DFT results

crystal	symmetry	system	method	remark	result
gas-phase reaction YBr → Y + Br	-	-	a collision-limit estimate on CCSD(T)//PBE0-D3(BJ)	not checked against measurements; the program warned about an electronic state	upper bound on log10(k∞/s⁻¹) at 200 °C -34.3; upper bound on log10(k∞/s⁻¹) at 300 °C -25.7; upper bound on log10(k∞/s⁻¹) at 400 °C -19.7
SiHN(CH3)2 adsorbed on Mo(110)	-	-	optB88-vdW//rev-vdW-DF2	the same calculation in rev-vdW-DF2 missed its lab check	E$_f$ (vs. CH$_4$(g), NH$_3$(g), SiH$_4$(g), H$_2$(g)) -0.52 eV
Al-doped, O-deficient anatase TiO$_2$ (2 Al_Ti + 1 V_O in 8 f.u.)	-	lowest arrangement found, (101) film at -2% biaxial strain, space group P-1, the ideal anatase cell's axes	GGA-PBEsol	not checked against measurements; the anatase cell is partly reconstructed; an anion lies between two sites, so this means little; functionals give different space groups; for one orientation of the dopants; includes local shifts around the defects	ionic polarization P$_{ion}$ (nominal charges) 0.0 μC/cm²
Ag/GaN(10$\bar{1}$0) (single adatom, bare surface)	-	unreacted with the surface	HSE06+D3(BJ)//r2SCAN+rVV10	the same calculation in r2SCAN+rVV10 missed its lab check	single-atom adsorption strength relative to the gas-phase atom (higher = more strongly bound) 1.52 eV
N$_2$H$_4$ adsorbed on the nitrogen-terminated (10$\bar{1}$1) face of epsilon-phase TaN	-	-	detailed balance with unit sticking on RPBE//rev-vdW-DF2	the same calculation in rev-vdW-DF2 missed its lab check on binding energies	log10 of the desorption rate constant in s⁻¹ at 200 °C 5.8; log10 of the desorption rate constant in s⁻¹ at 300 °C 7.8; log10 of the desorption rate constant in s⁻¹ at 400 °C 9.2
shorted MIM capacitor with a wurtzite Al$_{0.67}$Sc$_{0.33}$N(0001) dielectric and W(110) electrodes	-	8 cation planes thick, ordered alloy with zigzag chains of the rarer cation, bcc W strained to fit the film, abrupt single-domain model	PBEsol with a finer k-mesh on r2SCAN+rVV10 geometries	the same calculation in HSE06 missed its lab check	electron Schottky barrier height with polarization pointing away from the interface 0.76 eV; electron Schottky barrier height with polarization pointing toward the interface 1.22 eV; p-type Schottky barrier with polarisation pointing away from the interface 2.10 eV; p-type SBH (polarization into the interface) 1.64 eV
clean Mo(110) surface versus an a-SiO$_2$ surface with 4.1 OH groups per nm²	-	initial uptake of (benzene)(1,3-cyclohexadiene)ruthenium with no inhibitor, precursor at 10 Pa	transition-state theory on r2SCAN+rVV10 (no better than guessing on published processes)	this method missed its lab check on sticking probabilities; first steps on ideal surfaces, not a film's selectivity; one patch of a glass that a learned potential made; the limits are for a further step that takes 1 s or no time; the slab has a lower form; this approach missed its lab check on selectivity; uptake on Mo(110) may be too high; uptake on SiO2 may be too low	lower bound on log10 of the ratio of uptake rates, Mo(110) to SiO$_2$, at 150 °C 1.6; lower bound on log10 of the ratio of uptake rates, Mo(110) to SiO$_2$, at 250 °C 2.3; lower bound on log10 of the ratio of uptake rates, Mo(110) to SiO$_2$, at 350 °C 2.8; upper limit of the common logarithm of the uptake rate on Mo(110) divided by that on SiO$_2$, 150 °C 4.2; upper limit of the common logarithm of the uptake rate on Mo(110) divided by that on SiO$_2$, 250 °C 7.1; upper limit of the common logarithm of the uptake rate on Mo(110) divided by that on SiO$_2$, 350 °C 9.0
4H-SiC	P63mc	Ti on Si's site, 4H polytype, charge -1, spin 1/2, on the quasi-cubic site of Si, about C1 symmetry, nucleus: Ti with 4 C at 2.02 to 2.12 Å, part of the defect and with the most spin	PBEsol on HSE06 geometries	not fully relaxed; sensitive to the k-mesh	Voronoi spin population of the atom 0.553 electrons
amorphous 2:1:1 indium-gallium-zinc oxide	-	O atom (bonded to 3 In and 1 Ga at 1.87 to 2.34 Å), defect-free, quenched sample 6	LAK on r2SCAN geometries	such values missed their lab check; a learned potential made the glass	C_Q (e²qQ/h) of ¹⁷O -3.43 MHz
wurtzite GaN with Mg on 18.8% of the cation sites and compensating vacancies on 6.25% of the N sites	-	stress-free, one quasi-random Ga39Mg9N45 cell, single domain	r²SCAN	not checked against measurements	piezoelectric tensor element e33 0.89 C/m2; piezoelectric tensor element e31 -0.39 C/m2; piezoelectric tensor element e15 -0.29 C/m2; effective piezoelectric stress coefficient e$_{31}$,f of a clamped film -0.64 C/m2
gaseous Mo(MeCp)(CO)(NO)	-	-	ωB97M-V//ωB97X-D3(BJ)	-	singlet–triplet gap (E$_T$ − E$_S$) 20.3 kJ/mol
alpha-Al2O3	R-3c	vacancy of Al, net spin 2 μB at charge +1 and 3 μB at charge 0, in a metastable form at charge +1	DD-r2SCAN	may be a broken-symmetry spin state; the spin is unsure; such values missed their lab check	E(q = +1, R$_{eq}$ of q = 0) − E(q = +1, R$_{eq}$ of q = +1) 1.56 eV; dimensionless Huang–Rhys coupling constant S for the defect relaxing in charge state +1 from its charge 0 geometry 23; effective phonon energy at charge +1, +1/0 configuration coordinate 61 meV; E(q = 0, R$_{eq}$ of q = +1) − E(q = 0, R$_{eq}$ of q = 0) 1.53 eV; dimensionless Huang–Rhys coupling constant S for the defect relaxing in charge state 0 from its charge +1 geometry 21; effective phonon energy at charge 0, +1/0 configuration coordinate 65 meV